DFT results

r²SCAN run on TaO (R-3m), under 4 GPa finished: relative volume variation = -1.413 %
r²SCAN run on MgScNO (P4/mmm), under 2.5 GPa finished: relative volume variation = -1.278 %
r²SCAN run on Hf2N2S (P-3m1), at 2 GPa finished: relative volume variation = -1.073 %
r²SCAN run on Sr2TiRuO6 (I4/m), under 10 GPa finished: relative volume variation = -4.643 %